DFT results

Within HSE06 (partly with r²SCAN force constants) + T-matrix and Boltzmann transport, N at an interstitial site in 4H-silicon carbide in P6_3mc (4H phase, 1 × 10^20 cm^-3 of defects with charge -1, ignoring scattering by free carriers, mean over crystal directions) (remark: the same calculation in r2SCAN missed its lab check on dopants that give free carriers; the defect's scattering is probably a little low; from a small supercell, whose images affect the defect strongly) is found to have a lattice thermal conductivity reduction at 300 K of 62 % and a defect-induced thermal resistivity at 300 K of 3.4 m K/kW. A substitutional Fe impurity at the Ga site in beta-gallium oxide (Ga octahedral site, q=+1, 2 unpaired spins, no phonon scattering by free carriers, 1E20 cm-3, average over directions) was studied in PBEsol (partly with r²SCAN force constants) + T-matrix and Boltzmann transport (remark: the same calculation in r2SCAN missed its lab check on dopants that give free carriers; the defect's scattering is probably a little low; leaves out scattering by the defect's spin or reorientation; the change in the bonds probably reaches beyond the atoms calculated; probably a little high, from the phonon mesh; sensitive to a small gap between the defect's levels), where its lattice thermal conductivity reduction at 300 K equals 5.4 % and its defect-induced thermal resistivity at 300 K equals 3.4 m K/kW. Within r²SCAN + T-matrix and Boltzmann transport, a substitutional Fe impurity at the Al site in cubic aluminum antimonide (charge state 0, 5 unpaired spins, defect concentration 1e20 cm⁻³) (remark: this method missed its lab check; leaves out scattering by the defect's spin or reorientation) is found to have a lattice thermal conductivity reduction at 300 K of 41 % and a defect-induced thermal resistivity at 300 K of 11 m K/kW. Within r²SCAN + T-matrix and Boltzmann transport, a substitutional vanadium impurity at the In site in zinc-blende indium arsenide (charge state 0, 2 unpaired spins, defect concentration 1e20 cm⁻³) (remark: this method missed its lab check; leaves out scattering by the defect's spin or reorientation; the host's gap nearly or wholly closes in this functional) is found to have a lattice thermal conductivity reduction at 300 K of 25 % and a defect-induced thermal resistivity at 300 K of 14 m K/kW. Within r²SCAN + T-matrix and Boltzmann transport, a substitutional Ir impurity at the Ga site in zinc-blende gallium arsenide in F-43m (neutral charge state, defect density 1×10²⁰ cm⁻³) (remark: this method missed its lab check; rough, as its electronic state depends on the k-points; rough, as its distortion may be an artifact of one k-point) is found to have a lattice thermal conductivity reduction at 300 K of 65 % and a defect-induced thermal resistivity at 300 K of 44 m K/kW. Within PBEsol (partly with r²SCAN force constants) + T-matrix and Boltzmann transport, a substitutional Mo impurity at the In site in c-indium oxide (C2 In site, +2 charge, spin-polarized with 1 unpaired electron(s), phonon–carrier scattering neglected, defect density 1e20 cm⁻³) (remark: the same calculation in r2SCAN missed its lab check on dopants that give free carriers; the defect's scattering is probably a little low; leaves out scattering by the defect's spin or reorientation; the force constants are rough; sensitive to a small gap between the defect's levels) is found to have a lattice thermal conductivity reduction at 300 K of 12 % and a defect-induced thermal resistivity at 300 K of 11 m K/kW. Interstitial Ni in rutile SnO2 in P42/mnm (charge +2, 2 unpaired electrons, no free-carrier scattering, 1e20 defects/cm³, averaged over directions) was studied in HSE06 (partly with r²SCAN force constants) + T-matrix and Boltzmann transport (remark: the same calculation in r2SCAN missed its lab check on dopants that give free carriers; the defect's scattering is probably a little low; leaves out scattering by the defect's spin or reorientation), where its lattice thermal conductivity reduction at 300 K equals 30 % and its defect-induced thermal resistivity at 300 K equals 9.2 m K/kW. Within r²SCAN + T-matrix and Boltzmann transport, P on Se's site in zinc-blende ZnSe in F-43m (charge -1, no free-carrier scattering, 1e20 defects/cm³) (remark: this method missed its lab check on dopants that give free carriers; the defect's scattering is probably a little low) is found to have a lattice thermal conductivity reduction at 300 K of 11 % and a defect-induced thermal resistivity at 300 K of 6.9 m K/kW.